Q: What does r²SCAN give for Sc2HfTaC4 (P2/m)?
A: The magnitude of the Ta quadrupole coupling constant is 401 MHz and the highest NQR transition frequency for Ta is 78.7 MHz.

Q: What does r²SCAN give for Sc3Zn2Ga (P-3m1)?
A: The magnitude of the Ga quadrupole coupling constant is 0.245 MHz and the highest NQR transition frequency for Ga is 0.122 MHz.

Task: estimate the r2SCAN+rVV10 result for KTcH2Br8 (P-1).
Answer: magnitude of the Tc quadrupole coupling constant 12.8 MHz, highest NQR transition frequency for Tc 2.12 MHz, H-site V_zz 1.50 ×10²¹ V/m², asymmetry parameter of the electric field gradient at H 0.01, magnitude of the H quadrupole coupling constant 0.104 MHz and highest NQR transition frequency for H 0.078 MHz

Task: estimate the r²SCAN result for Hf6O (P-31m).
Answer: magnitude of the O quadrupole coupling constant 0.145 MHz and highest NQR transition frequency for O 0.044 MHz

Task: estimate the r2SCAN+U result for Ba2CuAlF9 (P21).
Answer: magnitude of the Al quadrupole coupling constant 3.51 MHz and highest NQR transition frequency for Al 0.990 MHz

Task: estimate the r²SCAN result for Mg2Pt3Sb (R-3m).
Answer: magnitude of the Sb quadrupole coupling constant 82.2 MHz and highest NQR transition frequency for Sb 24.7 MHz

Task: estimate the r²SCAN result for VCu2 (I4/mmm).
Answer: magnitude of the Cu quadrupole coupling constant 1.42 MHz and highest NQR transition frequency for Cu 0.709 MHz

Q: What does r²SCAN give for Rb2KHgF6 (P-1)?
A: The magnitude of the K quadrupole coupling constant is 2.36 MHz and the highest NQR transition frequency for K is 1.25 MHz.

Task: estimate the r2SCAN+rVV10 result for C3H6Br2Cu2N6 (P21/m).
Answer: magnitude of the Br quadrupole coupling constant 97.4 MHz and highest NQR transition frequency for Br 53.3 MHz

Q: What does r²SCAN give for TaPd4Au4 (I4/mmm)?
A: The magnitude of the Pd quadrupole coupling constant is 113 MHz and the highest NQR transition frequency for Pd is 33.0 MHz.

Q: What does r²SCAN give for NaGaCr4S8 (F-43m)?
A: The magnitude of the Ga quadrupole coupling constant is 0.778 MHz, the highest NQR transition frequency for Ga is 0.389 MHz, the Cr-site V_zz is -0.73 ×10²¹ V/m², the asymmetry parameter of the electric field gradient at Cr is 0.21, the magnitude of the Cr quadrupole coupling constant is 2.63 MHz and the highest NQR transition frequency for Cr is 1.33 MHz.

Task: estimate the r2SCAN+rVV10 result for Cs2NaBiCl6 (R-3).
Answer: magnitude of the Na quadrupole coupling constant 0.076 MHz, highest NQR transition frequency for Na 0.038 MHz, Bi-site V_zz 0.26 ×10²¹ V/m², asymmetry parameter of the electric field gradient at Bi 0.00, magnitude of the Bi quadrupole coupling constant 2.62 MHz and highest NQR transition frequency for Bi 0.437 MHz